First-principles data

Formula & Case & Functional & Remark & Result \\
\hline
amorphous Ga-Zn-O with Ga:Zn = 5:1 & Ga atom (bonded to 5 O; 3.67 Å from the defect) at interstitial H (charge -1; as H on metal; nearest metals Ga at 1.6 Å, Ga at 2.1 Å, Ga at 2.5 Å, Ga at 3.0 Å and Ga at 3.7 Å) & HSE06 on r2SCAN geometries & such values missed their lab check; a learned potential made the glass; usually not the lowest form at this charge; includes a lasting rearrangement of the glass & C_Q (e²qQ/h) of ⁷¹Ga -28.4 MHz \\
amorphous In-Ga oxide (In:Ga = 1:5) & Ga atom (bonded to 4 O at 1.82 to 1.87 Å) (the lower in coupling of 2 such), defect-free, quenched sample 3 & DFT-r2SCAN & such values missed their lab check; a learned potential made the glass; the sign means little, as η is near 1 & C_Q (e²qQ/h) of ⁷¹Ga -15.4 MHz; electric field gradient asymmetry parameter 0.97 \\
amorphous In-Ga oxide (In:Ga = 1:1) & Ga atom (bonded to 4 O; 3.72 Å from the defect) at an O vacancy (charge 0; the missing O was bonded to 3 Ga; nearest metals Ga at 1.5 Å, Ga at 1.6 Å, Ga at 2.4 Å, In at 3.4 Å and Ga at 3.4 Å) & LAK on r2SCAN geometries & such values missed their lab check; a learned potential made the glass & C_Q (e²qQ/h) of ⁷¹Ga 16.7 MHz \\
amorphous indium gallium zinc oxide with an atomic ratio of In:Ga:Zn = 3:2:1 & Ga atom (bonded to 5 O; 3.79 Å from the defect) at an O vacancy (charge +2; the missing O was bonded to 4 In; nearest metals In at 2.2 Å, In at 2.4 Å, In at 2.5 Å, In at 2.5 Å and In at 3.0 Å) & DFT-r2SCAN & such values missed their lab check; a learned potential made the glass & C_Q (e²qQ/h) of ⁷¹Ga -16.0 MHz; electric field gradient asymmetry parameter 0.75 \\